Computed values

Within r2SCAN+rVV10, the reaction CH3O3S* → CH3* + O3S* at a full inhibitor layer of methanesulfonic acid (bound by MeSO3H → CH3SO3* + ½ H2; 5.7 per nm²) on bare Ru(0001) (1.57 nm² cell) (remark: this method missed its lab check on layers' densities and losses; a product that is written as adsorbed lies loose; the products may lie far above their lowest places) is found to have a reaction energy (to the adsorbed products) of 1.17 eV.